{"compound": "PdPt3W2", "space_group": "Pmm2", "method": "vdW-DF2", "remark": "doubtful: it includes the strain energy of another functional's geometry", "formation energy per atom [eV atom⁻¹]": -0.07}
{"compound": "Al5RuSc", "space_group": "P4/mmm", "system": "Au at the Ru position, 1/4 substitution", "method": "LAK", "remark": "doubtful: it includes the strain energy of another functional's geometry", "substitution energy [eV]": 1.16}
{"compound": "Ba2Ca4Sr3", "space_group": "C2/m", "method": "GGA-PBEsol", "density of electronic states g(E) within roughly 0.4 eV on either side of the Fermi level [states/eV per atom]": 1.459}
{"compound": "AlAs3GaIn", "space_group": "C2", "system": "Sn at the As position (next to 1 Al, 1 Ga and 2 In), 1/18 substitution", "method": "r2SCAN+rVV10", "remark": "doubtful: it includes the strain energy of another functional's geometry", "substitution energy [eV]": 1.93}
{"compound": "Al5N6Sc", "space_group": "P31m", "system": "(10-10) surface plane, film thickness 4.8 Å", "method": "r2SCAN+D3(BJ)", "surface energy γ [J/m^2]": 2.71}
{"compound": "Ag3RbTe2", "space_group": "C2/m", "system": "(110) surface plane, film thickness 13.0 Å", "method": "rev-vdW-DF2", "CBM depth below vacuum [eV]": 3.46}
{"compound": "O5PdTe2", "space_group": "C2/c", "system": "neutral vacant O site (site 1 of 3), relative to the pure elements, supercell of 32 atoms", "method": "HSE", "formation energy [eV]": 1.99}
{"compound": "Fe3Ge2Mn3", "space_group": "P-6m2", "system": "neutral Mn antisite on the Fe site, supercell of 24 atoms", "method": "r2SCAN+rVV10", "density of electronic states g(E) within roughly 0.4 eV on either side of the Fermi level [states/eV per atom]": 0.713, "spin polarisation near the Fermi level [%]": -32.29, "net spin magnetic moment per cell [μB]": 53.92, "max. atomic spin moment ms [μB]": 3.503}
{"compound": "LaCoAl6", "space_group": "P4/mmm", "system": "Ge substituting for Al (5-fold site), 1 in 24", "method": "SCAN+rVV10", "remark": "doubtful: it includes the strain energy of another functional's geometry", "substitution energy [eV]": -0.73}
{"compound": "AgIn4", "space_group": "I4/m", "system": "(110) surface, 19.5 Å film", "method": "HSE", "computed bandgap [eV]": 0.00}
{"compound": "CuFe2Hf2", "space_group": "C2/c", "method": "r2SCAN+rVV10", "formation energy per atom [eV atom⁻¹]": 0.10}
{"compound": "ordered BaCaCdAs0.5P0.5Bi", "space_group": "Cm", "method": "GLLB-SC", "hole effective mass mh* harmonically averaged over directions [m0]": 0.150}
{"compound": "PtV3Zr2", "space_group": "P63/mmc", "method": "MACE-MPA-0 (machine-learned potential)", "V/N [Å^3/atom]": 17.0}
{"compound": "CuMgP", "space_group": "P63mc", "system": "(11-20) surface plane, film thickness 9.9 Å", "method": "vdW-DF2", "remark": "doubtful: the cells may differ in a second way, such as a distortion that only some of them made, so their differences needn't come from the stated change", "computed minimum direct band gap [eV]": 0.718}
{"compound": "ordered GeS0.5Te0.5", "space_group": "P21/m", "system": "(010) surface plane, film thickness 4.0 Å", "method": "HISS", "computed bandgap [eV]": 1.13}
{"compound": "ordered NbW0.5Mo0.5", "system": "(110) film, approximately 9 Å thick", "method": "GGA-PBEsol", "density of electronic states g(E) within roughly 0.2 eV on either side of the Fermi level [states/eV per atom]": 0.900}
{"compound": "InLa2Rh4Sn3", "space_group": "P-4m2", "system": "neutral Rh self-interstitial, supercell of 30 atoms", "method": "GGA-PBEsol", "density of electronic states g(E) within roughly 0.4 eV on either side of the Fermi level [states/eV per atom]": 0.602}
{"compound": "I6MgPb2", "space_group": "C2/m", "system": "sheet, 1 layer thick", "method": "r2SCAN+D3(BJ)", "valence band maximum below the vacuum level [eV]": 6.39}
{"compound": "AlBaFO4Sr2", "space_group": "I4/mcm", "system": "Bi at the Sr position, 1/8 substitution", "method": "mBJ", "net spin magnetic moment per cell [μB]": 1, "max. atomic spin moment ms [μB]": 0.497}
{"compound": "Ge4Ni3Rh", "space_group": "Pm", "system": "neutral vacant Ge site (site 1 of 4), supercell of 32 atoms", "method": "r²SCAN", "average outward displacement of the defect's nearest neighbors [angstrom]": 0.048, "maximum atomic displacement in the host lattice [angstrom]": 0.149}
{"compound": "CuPS3", "space_group": "P42/mnm", "system": "Si at the P position, 1/8 substitution", "method": "r²SCAN", "cell length a [angstrom]": 5.292, "lattice parameter c [angstrom]": 15.01, "avg. dopant–NN distance (4 neighbors) [angstrom]": 2.138, "lattice volume change on a per-atom basis [%]": -0.322}
{"compound": "NZnZr2", "space_group": "R-3m", "system": "(11-20) surface plane, film thickness 8.1 Å", "method": "HSE", "computed bandgap [eV]": 0.00}
{"compound": "AuBaBi2Pt", "space_group": "P21/m", "system": "(100) surface plane, film thickness 10.0 Å", "method": "HSE", "WF [eV]": 3.69}
{"compound": "Cr2NbW", "space_group": "P4/mmm", "system": "neutral vacant Nb site, relative to the pure elements, supercell of 32 atoms", "method": "r2SCAN+rVV10", "remark": "doubtful: it includes the strain energy of another functional's geometry", "formation energy [eV]": 5.12}
{"compound": "BaBi2F12", "space_group": "P-1", "method": "HSE06+D3(BJ)", "computed bandgap [eV]": 4.89}
{"compound": "As4Ga4InN", "space_group": "R3m", "system": "neutral vacant N site, supercell of 40 atoms", "method": "DFT-LDA", "remark": "doubtful", "net spin magnetic moment per cell [μB]": 0.000, "max. atomic spin moment ms [μB]": 0.000}
{"compound": "BiGeNaTe3", "space_group": "P3m1", "system": "(11-20) surface plane, film thickness 10.8 Å", "method": "GGA-PBEsol", "computed bandgap [eV]": 0.68}
{"compound": "Nb3S4", "space_group": "P63/m", "system": "Ru at the Nb position, 1/12 substitution", "method": "AM05", "density of electronic states g(E) within roughly 0.4 eV on either side of the Fermi level [states/eV per atom]": 0.408}
{"compound": "AgAuCu3In4Pd3", "space_group": "P3m1", "method": "r²SCAN", "remark": "doubtful: the cell and its end members may not have kept one structure", "alloy formation enthalpy from the P3m1 parent compounds Pd3AgCu4In4 and Pd3AgAu4In4 [meV atom⁻¹]": -6.678}
{"compound": "Y2Nb2C3", "space_group": "P-1", "system": "neutral C vacancy (next to 3 Nb and 3 Y), 35-atom cell", "method": "GGA-PBEsol", "density of electronic states g(E) within roughly 0.4 eV on either side of the Fermi level [states/eV per atom]": 0.529}
{"compound": "ordered Zn0.5Cd0.5GeN2", "space_group": "Pc", "method": "vdW-DF-C09", "remark": "doubtful: it includes the strain energy of another functional's geometry", "formation energy per atom [eV atom⁻¹]": -0.39}
{"compound": "In4LaPd", "space_group": "Cmcm", "system": "(110) surface plane, film thickness 4.4 Å", "method": "r²SCAN", "density of electronic states g(E) within roughly 0.2 eV on either side of the Fermi level [states/eV per atom]": 0.648}